Simulation summary

Within RPBE on rescaled PBEsol geometries, adsorbed atomic O on the (111) surface of Cu [Fm-3m] (unreconstructed, with the B step (close-packed, with a triangular microfacet), on the vicinal (332) surface with terraces 11.7 Å wide, one O per 7.6 Å of step) (remark: not checked against measurements) is found to have a binding energy to the step (from its best terrace site to its best step site, positive if it gathers at steps) of 0.25 eV, a change in the step energy per length (on moving the O from the terrace to the step) of -33 meV/Å, a log10 of the ratio of its best step site's occupancy to its best terrace site's (dilute Boltzmann estimate at 25 °C) of 4.3, a log10 of the ratio of its best step site's occupancy to its best terrace site's (dilute Boltzmann estimate at 200 °C) of 2.7 and a log10 of the ratio of its best step site's occupancy to its best terrace site's (dilute Boltzmann estimate at 400 °C) of 1.9.
The Cu impurity on the (110) surface of Mo [Im-3m] ((5 4 -1) vicinal without reconstruction, 11.5 Å wide terraces separated by steps running along [1-11], Cu–Cu spacing 8.1 Å parallel to the steps) was studied in r2SCAN+rVV10 on rescaled PBEsol geometries (remark: not checked against measurements), where its binding energy to the step (from its best terrace site to its best step site, positive if it gathers at steps) equals 0.34 eV, its change in the step energy per length (on moving the Cu from the terrace to the step) equals -42 meV/Å, its log10 of the ratio of its best step site's occupancy to its best terrace site's (dilute Boltzmann estimate at 25 °C) equals 5.7, its log10 of the ratio of its best step site's occupancy to its best terrace site's (dilute Boltzmann estimate at 200 °C) equals 3.6 and its log10 of the ratio of its best step site's occupancy to its best terrace site's (dilute Boltzmann estimate at 400 °C) equals 2.5.
Within r2SCAN+rVV10 on rescaled PBEsol geometries, the Sn impurity on the (0001) surface of Ru [P63/mmc] (type-B close-packed step (triangular microfacet) of the unreconstructed (01-19) vicinal face, alternating A and B steps at a mean spacing of 10.5 Å, Sn coverage of one per 8.1 Å of step) (remark: not checked against measurements) is found to have a binding energy to the step (from its best terrace site to its best step site, positive if it gathers at steps) of 0.34 eV, a change in the step energy per length (on moving the Sn from the terrace to the step) of -42 meV/Å, a log10 of the ratio of its best step site's occupancy to its best terrace site's (dilute Boltzmann estimate at 25 °C) of 5.8, a log10 of the ratio of its best step site's occupancy to its best terrace site's (dilute Boltzmann estimate at 200 °C) of 3.7 and a log10 of the ratio of its best step site's occupancy to its best terrace site's (dilute Boltzmann estimate at 400 °C) of 2.6.
The Cd impurity on the (100) surface of Ni [Fm-3m] ((9 -1 1) vicinal without reconstruction, 11.0 Å wide terraces separated by steps running along [011], Cd–Cd spacing 7.3 Å parallel to the steps) was studied in DFT (PBEsol) (remark: not checked against measurements), where its binding energy to the step (from its best terrace site to its best step site, positive if it gathers at steps) equals 0.10 eV, its change in the step energy per length (on moving the Cd from the terrace to the step) equals -13 meV/Å, its log10 of the ratio of its best step site's occupancy to its best terrace site's (dilute Boltzmann estimate at 25 °C) equals 1.6, its log10 of the ratio of its best step site's occupancy to its best terrace site's (dilute Boltzmann estimate at 200 °C) equals 1.0 and its log10 of the ratio of its best step site's occupancy to its best terrace site's (dilute Boltzmann estimate at 400 °C) equals 0.7.
O atom adsorption on the (111) surface of Rh [Fm-3m] (unreconstructed vicinal (557), step type: A (close-packed, square microfacet), terrace width: 13.1 Å, coverage: 1 O/8.0 Å of step) was studied in r2SCAN+rVV10 on rescaled PBEsol geometries (remark: not checked against measurements; run without spin, though the metal is nearly magnetic), where its binding energy to the step (from its best terrace site to its best step site, positive if it gathers at steps) equals 0.15 eV, its change in the step energy per length (on moving the O from the terrace to the step) equals -19 meV/Å, its log10 of the ratio of its best step site's occupancy to its best terrace site's (dilute Boltzmann estimate at 25 °C) equals 2.6, its log10 of the ratio of its best step site's occupancy to its best terrace site's (dilute Boltzmann estimate at 200 °C) equals 1.6 and its log10 of the ratio of its best step site's occupancy to its best terrace site's (dilute Boltzmann estimate at 400 °C) equals 1.1.
Within RPBE on rescaled PBEsol geometries, adsorbed atomic O on the (111) surface of Pt [Fm-3m] (unreconstructed, with the B step (close-packed, with a triangular microfacet), on the vicinal (332) surface with terraces 12.8 Å wide, one O per 8.3 Å of step) (remark: not checked against measurements) is found to have a binding energy to the step (from its best terrace site to its best step site, positive if it gathers at steps) of 0.25 eV, a change in the step energy per length (on moving the O from the terrace to the step) of -30 meV/Å, a log10 of the ratio of its best step site's occupancy to its best terrace site's (dilute Boltzmann estimate at 25 °C) of 4.3, a log10 of the ratio of its best step site's occupancy to its best terrace site's (dilute Boltzmann estimate at 200 °C) of 2.7 and a log10 of the ratio of its best step site's occupancy to its best terrace site's (dilute Boltzmann estimate at 400 °C) of 1.9.